Simulation summary

LaAgO₃ (space group Pm3̄m, cubic), using the LaCuO₃ cell parameters by DFT-PBEsol -> computed bandgap 0.00 eV
Li₂ReI₆ (space group P3̄1m, trigonal) by DFT (LDA) (remark: not the ground state) -> maximum local spin moment 1.883 μ_B
MgTi₂O₄ (space group Fd3̄m, cubic), ε_[111] = -2.4%, uniaxial by DFT-r2SCAN -> cell parameter a 8.441 Å, theoretical density 4.068 g/cm³, mean nearest-neighbour (NN) spacing 1.972 Å, shortest bond length from Ti to its first coordination sphere 2.044 Å, longest Ti bond length in the first coordination shell 2.050 Å, mean transverse strain ε_trans 0.811 % [experiment: unstrained MgTi2O4 (spinel, Fd-3m): a = 8.474 Å (normal spinel), density = 4.05 g/cm³ (pycnometry)]
Li2ZnBr2I2 (space group P1), +1% uniaxial strain along [010] by DFT-HSE06 -> cell parameter a 5.931 Å, b-axis length 6.125 Å, lattice constant c 7.391 Å, theoretical density 3.654 g/cm³, mean nearest-neighbour (NN) spacing 2.527 Å, shortest bond length from Br to its first coordination sphere 2.456 Å
C₂H₇ClN₄O₄Se (space group P1̄, triclinic) by optPBE-vdW -> computed smallest direct gap 2.729 eV
Cr3PtN (space group P-4m2) by DFT-PBEsol -> magnetization M 0.00 Bohr magnetons per atom
BaAl₂Zr₂O₈ (space group P3̄, trigonal) by SevenNet-l3i5 (machine-learned potential) -> minimum optical phonon frequency ω_min at the Γ point (imaginary modes negative) 66.30 cm⁻¹
BaCu2TiS4 (space group I222), at 3 GPa by PET-OMAD-S (machine-learned potential) -> V/N 20.2 Å^3/atom